Computed values

trigonal ordered MoS0.5Se1.5 [No. 156] (-0.75% equibiaxial strain in (0001)) was studied in RPBE, where its calculated electronic band gap equals 0.73 eV.